Calculations on calcium carbide (CaC7) (#65) with DFT (PBEsol) yield a volume of 10.5 Å³/atom. Calculations on Be2TeSe (I-42d) with HSE06 hybrid DFT yield a calculated smallest direct gap of 2.93 eV, a density ρ of 4.77 g cm⁻³ and an energy above the convex hull of competing phases of 27 meV atom⁻¹. With r2SCAN meta-GGA, we obtain for Ti2Sc2Be2MgO10 (#14) a bulk modulus B0 of 192 GPa. With DFT (PBEsol), we obtain for chromium technetium carbide (CrTc2C2) (#194) a volume of 9.9 Å³/atom. With r2SCAN meta-GGA, we obtain for a (11-20)-oriented surface of ZnPCl (#194) (remark: may be polar) a surface energy of 0.18 J m⁻². With r2SCAN meta-GGA, we obtain for a (0001)-oriented surface of Rh3SbS6 (#146) a surface energy of 0.46 J m⁻². With linear response in r2SCAN, we obtain for Mg3B5C (#155) an electron-phonon coupling constant of 0.19. Experimentally, GeO2 (P42/mnm) has a formation enthalpy of -138.6 kcal/mol (tetragonal, 298 K). With r2SCAN meta-GGA, we obtain for rutile GeO2 a ΔEf of -1.81 eV per atom.